Computed values

When Ti(NMe2)4 adsorbed on bare CoSi2(111), ending in a Si-Co-Si trilayer (undissociated, 0.91 molecules/nm²) is calculated with r²SCAN+rVV10, the shortest bond length between an Ti atom of the adsorbate and an Co atom of the surface is 3.24 Å, the shortest bond length between an N atom of the adsorbate and an Si atom of the surface is 1.85 Å, the maximum change in Ti–N bond length upon adsorption is 0.298 Å, the maximum change in C–N bond length upon adsorption is 0.040 Å and the maximum change in C–H bond length upon adsorption is -0.013 Å. When Ti(OMe)4 adsorbed on bare Co(0001) (coverage 0.68 per nm², intact) is calculated with rev-vdW-DF2, the shortest bond length between an Ti atom of the adsorbate and an Co atom of the surface is 2.27 Å.